Calculated properties

- a single Ru adatom at an A step (with a square microfacet), with Ta in every third site of its edge, of Ru(0001): GGA-PBEsol (remark: the same calculation in r2SCAN+rVV10 missed its lab check on metal adatoms; the added element's arrangement is assumed) Ead at the lower side of the step edge (isolated-atom reference, negative = stable) -7.455 eV
- isolated Ru(ads) at step B (triangular microfacet) of Rh(111): RPBE (remark: the same calculation in r2SCAN+rVV10 missed its lab check on metal adatoms; the adatom is metastable, as it's lower once it enters or rearranges the surface; functionals disagree on its spin) Ead at the lower side of the step edge (isolated-atom reference, negative = stable) -4.801 eV
- isolated Mo adatom at the A step of stepped Cu(111) (square microfacet): r2SCAN+rVV10 (remark: this method missed its lab check on metal adatoms; the adatom is metastable, as it's lower once it enters or rearranges the surface) Ead at the lower side of the step edge (isolated-atom reference, negative = stable) -3.345 eV
- a single Ru adatom at a B step (with a triangular microfacet) of Co(0001): RPBE (remark: the same calculation in r2SCAN+rVV10 missed its lab check on metal adatoms) Ead at the lower side of the step edge (isolated-atom reference, negative = stable) -4.930 eV
- isolated Ir adatom at an In-alloyed B-type step edge on Ir(111) (In in alternate edge sites): r2SCAN+rVV10 (remark: this method missed its lab check on metal adatoms; the adatom is metastable, as it's lower once it enters or rearranges the surface; the program warned about an electronic state; the added element's arrangement is assumed) Ead at the lower side of the step edge (isolated-atom reference, negative = stable) -6.483 eV
- a single Ru adatom at a close-packed step of Ta(110): RPBE (remark: the same calculation in r2SCAN+rVV10 missed its lab check on metal adatoms) Ead at the lower side of the step edge (isolated-atom reference, negative = stable) -6.842 eV
- isolated Mo adatom at an Zn-alloyed close-packed step edge on Mo(110) (Zn in alternate edge sites): RPBE (remark: the same calculation in r2SCAN+rVV10 missed its lab check on metal adatoms; the adatom is metastable, as it's lower once it enters or rearranges the surface; the added element's arrangement is assumed) Ead at the lower side of the step edge (isolated-atom reference, negative = stable) -5.137 eV